Calculated properties

Q: What does ωB97X-D3(BJ) give for gaseous Sn(NH2)3⁺ (singlet, cation of: triamidotin) (remark: a structure keeps a stray imaginary mode)?
A: The Sn(center)–N(ligand) distance is 1.924 angstrom and the N–Sn–N angle is 120 deg.

Task: estimate the ωB97X-D3(BJ) result for the reaction of SnCl2 with N2H4 to form Sn(NH2NH)Cl and HCl in the gas phase.
Answer: new Sn–N bond length in the first product 2.00 angstrom, Mayer bond order (MBO) of the newly formed Sn–N bond in the first product 1.06, Hirshfeld charge q(Sn) in the first product 0.43 e, interatomic distance R(H-Cl) of the newly created bond in the second product 1.28 angstrom and H-Cl Mayer BO (bond formed, product 2) 0.99

Task: estimate the ωB97X-D3(BJ) result for gaseous Sn(NEtMe)⁻ (triplet, anion of: (ethylmethylamido)tin).
Answer: internuclear separation R(Sn–N) 2.152 angstrom

Q: What does ωB97X-D3(BJ) give for gaseous Sn(NH2) (name: amidotin)?
A: The internuclear separation R(Sn–N) is 2.010 angstrom.